DFT results

Q: What does SevenNet-l3i5 (machine-learned potential) give for a neutral N vacancy (site 1 of 3) in BaFeN3 (space group P-1) (30-atom cell, from the pure elements)?
A: The formation energy is 0.58 eV.

Q: What does MACE-MPA-0 (machine-learned potential) give for a sodium-for-niobium substitution (Na_Nb) in L10 NbIr (substituted fraction x = 1/16)?
A: The substitution energy is 2.66 eV.

Task: estimate the GGA-PBEsol result for orthorhombic Cd₄HgS₄Te (space group Imm2, #44).
Answer: bulk modulus 56 GPa

Task: estimate the r²SCAN result for the (010) surface of SrLa5Ag6 (space group Cmmm) (8.0 Å film).
Answer: work function 2.90 eV

Q: What does r²SCAN+D3(BJ)+SOC give for a tin-for-germanium substitution (Sn_Ge) (site 2 of 7) in monoclinic Y₄Ge₇ (space group P2₁, #4) (substituted fraction x = 1/28) (remark: doubtful: it includes the strain energy of another functional's geometry)?
A: The substitution energy is 0.37 eV.

Q: What does DFT-LDA give for a neutral F vacancy (site 3 of 4) in KSb4F13 (space group I-4) (36-atom cell, from the pure elements) (remark: doubtful: it includes the strain energy of another functional's geometry)?
A: The formation energy is 4.66 eV.

Q: What does r²SCAN-L give for a rhombohedral PtNi₂Ge₄(0001) slab (space group R3̄m, #166) (t_film = 16.9 Å) (remark: doubtful: it includes the strain energy of another functional's geometry)?
A: The surface energy is 1.08 J/m².

Task: estimate the r²SCAN result for a neutral yttrium vacancy (V_Y) in trigonal YCu₂As₂ (space group P3̄m1, #164) (periodic cell with 30 atoms).
Answer: density of states within about 0.4 eV of the Fermi level 0.520 states/eV per atom

Q: What does DFT-LDA give for Ti₂InN MAX phase?
A: The density of states within about 0.2 eV of the Fermi level is 0.557 states/eV per atom.

Q: What does HSE give for the (110) surface of tetragonal AlN (aluminum nitride) (space group P4₂/mnm, #136) (t_film = 13.1 Å)?
A: The surface energy is 2.53 J/m².

Task: estimate the r²SCAN+SOC result for the (110) surface of PbS2 (space group Pa-3) (9.7 Å film).
Answer: ionization energy 4.76 eV

Q: What does BEEF-vdW give for a germanium-for-gallium substitution (Ge_Ga) (site 3 of 3) in tetragonal Ca₂Cu₃ZnGa₄ (space group P4̄m2, #115) (substituted fraction x = 1/16) (remark: doubtful: it includes the strain energy of another functional's geometry)?
A: The substitution energy is -0.21 eV.